Calculated properties

AlRuZr6C4 [P-6m2, no. 187]
functional: PBEsol
formation energy from the elements: -0.7 eV atom⁻¹

KCl2 [I4/mmm]
functional: PBEsol
static k value: 9

NaC2Se2 [C2/m, no. 12]
functional: PBEsol
formation energy from the elements: 0.1 eV atom⁻¹

Fe5S4 [I4/m, no. 87]
functional: PBEsol+SOC
average DOS within approximately ±0.2 eV of the Fermi level: 1.065 states/eV per atom
largest on-site spin moment: 2.688 μB
maximum absolute site-resolved orbital moment m_orb: 0.067 μB